Calculated properties

r²SCAN predicts that (111) cleavage through a layer of substitutional Ta on Cu sites in cubic Cu (copper) (space group Fm-3m) (4.52 Ta per nm² or 1 per 4 primitive cells of the plane, neutral cell, cut between atomic planes 2.06 Å apart) (remark: this method missed its lab check) has a change in the relaxed work of separation per Ta atom (its segregation energy from the crystal to the new surface, negative if it embrittles) of 0.07 eV and a relative change in the relaxed work of separation (from the pure crystal's) of 1.7 %.